* Cs2MgI3Cl in Immm, no. 71: GGA-PBEsol (remark: without LO-TO splitting) highest optical phonon frequency at Γ 212 cm⁻¹
* Ga5N2PAs2 in Cm, no. 8: LDA cell volume per atom 16.7 Å3/atom
* ScHfAg4 in P4/mmm, no. 123: GGA-PBEsol lowest Γ-point phonon frequency excluding acoustic modes (imaginary reported as negative) 87.93 cm⁻¹, phonon-induced electrical resistivity parallel to the basal plane at room temperature 24.02 uOhm cm, e-ph resistivity at room temperature (I ∥ c) 79.55 uOhm cm, electron-phonon mass enhancement parameter λ 0.306, mean free path of electrons at room temperature 9.109 nm
* HfAuCd2 in F-43m, no. 216: SevenNet-l3i5 (machine-learned potential) GH 16.46 GPa, E_VRH 47.06 GPa, c11 121.7 GPa, c12 105.7 GPa, c44 26.60 GPa, νH 0.429
* Ag2PbS3 in Cmc2_1, no. 36: HSE formation energy -0.14 eV/atom
* Zr3Ni in P4/mmm, no. 123: OFR2 formation energy -0.20 eV/atom
* Sr2Zn4AlGaGe2 in Amm2: HSE cell volume per atom 20.6 Å3/atom
* MnFeAl2 in P4/mmm, -1% biaxial strain in the (100) plane: r²SCAN lowest Γ-point phonon frequency excluding acoustic modes (imaginary reported as negative) 167.9 cm⁻¹
* Nb2VRh in P4/mmm, no. 123, (001)-plane biaxial strain: +1.5%: GGA-PBEsol (remark: without LO-TO splitting) highest optical phonon frequency at Γ 270 cm⁻¹
* ZnRh3 in P-6m2, no. 187: LDA electronic density of states near the Fermi level (within about 0.2 eV) 1.227 states/eV per atom, Fermi-surface average of vF 3.186 10⁵ m/s
* Ba2Cu3 in R-3m, no. 166: GGA-PBEsol theoretical Eg 0.00 eV
* La2W4SiGe3C2 in I4mm, no. 107: revTPSS theoretical Eg 0.00 eV
* Sr2OsGa in R3m, no. 160: r2SCAN+SOC cell volume per atom 33.3 Å3/atom
* tetranickel nitride in Pm-3m, no. 221: PET-OMat-S (machine-learned potential) (remark: without LO-TO splitting) highest optical phonon frequency at Γ 552 cm⁻¹
* Al4AsBi3 in Pmm2: HSE ρ_calc 5.705 g/cm^3, mean NN distance 2.614 Å, length of lattice vector a 4.370 Å, b 8.758 Å, c-axis length 6.159 Å, average of the 4 shortest interatomic distances from the Bi site 2.729 Å
* BaSrPtGe in R3m, no. 160: MACE-MPA-0 (machine-learned potential) bulk modulus B 13 GPa
* SrCaPb2TeSe3 in Pm, no. 6: r²SCAN theoretical Eg 1.81 eV
* BaIn2 in P6_3/mmc, no. 194: MACE-MPA-0 (machine-learned potential) cell volume per atom 31.8 Å3/atom
* Ba2Ca8ZnCd in I4/mmm, no. 139: r2SCAN+SOC theoretical Eg 0.00 eV
* Ta2NiAl3 in P63/mmc: PBEsol+DMFT maximum dynamically screened moment of a d shell in the paramagnetic state 0.029 μ_B, largest instantaneous d-shell magnetic moment 0.990 μ_B, quasiparticle mass enhancement 1/Z 1.066
* BaZnAl3 in I-4m2, no. 119: optB86b-vdW theoretical Eg 0.00 eV
* MgHfAuZn in F-43m, no. 216: PET-OMat-S (machine-learned potential) bulk modulus B 103 GPa
* NaAgGa2S4 in I-4, no. 82: HSE formation energy -0.86 eV/atom
* Fe2CoGe in P4/mmm, no. 123, (100) biaxial strain, ε∥ = +1%, ε⊥ = 0: GGA-PBEsol (remark: without LO-TO splitting) highest optical phonon frequency at Γ 281 cm⁻¹